## NbSn$_{2}$LuO$_{6}$ (space group No. 146)
r²SCAN results
shear modulus: 19 GPa
Young's modulus: 47 GPa

## AlIr$_{2}$Ca$_{2}$ (space group No. 15)
r²SCAN results
shear modulus: 38 GPa
Young's modulus: 100 GPa

## K$_{2}$CaS$_{2}$O$_{8}$ (space group No. 166)
r²SCAN results
shear modulus: 26 GPa
Young's modulus: 68 GPa

## Cs2TeBrClF4 (space group P-1)
r²SCAN results
shear modulus: 5 GPa
Young's modulus: 12 GPa

## CrMg$_{30}$CaO$_{32}$ (space group No. 123)
r²SCAN+U results
shear modulus: 123 GPa
Young's modulus: 295 GPa

## Bi$_{4}$Ca$_{12}$K$_{3}$Se$_{3}$Br$_{9}$ (space group No. 155)
r²SCAN results
shear modulus: 16 GPa
Young's modulus: 41 GPa

## Pt$_{17}$NiS$_{36}$ (space group No. 10)
r²SCAN+rVV10 results
shear modulus: 35 GPa
Young's modulus: 84 GPa

## Al$_{3}$MnZrSc (space group No. 160)
r²SCAN results
shear modulus: 84 GPa
Young's modulus: 196 GPa

## WSiO$_{5}$ (space group No. 15)
r²SCAN+rVV10 results
shear modulus: 66 GPa
Young's modulus: 159 GPa

## K$_{2}$SbOF$_{5}$ (space group No. 11)
r²SCAN results
shear modulus: 13 GPa
Young's modulus: 34 GPa

## PtIrGe$_{2}$ (space group No. 31)
r²SCAN results
shear modulus: 83 GPa
Young's modulus: 217 GPa

## VZrSi (space group No. 129)
GGA-PBEsol results
shear modulus: 57 GPa
Young's modulus: 152 GPa